At the r2SCAN level, an ordered alloy with silicon at a site fraction x = 1/8 on the gallium sublattice of GaN (gallium nitride) [P6_3mc, no. 186] (wurtzite structure, neutral Ga7SiN8 cell of symmetry P3m1) (remark: good to about 1 Å³) shows a volume change per Si atom relative to the pure host of -1.1 Å3.